First-principles data

Q: What does PBEsol give for NaGaP [No. 12]?
A: The cell volume per atom is 21 Å³/atom.

Task: estimate the PBEsol result for Sc2FeAlC [No. 123].
Answer: cell volume per atom 15 Å³/atom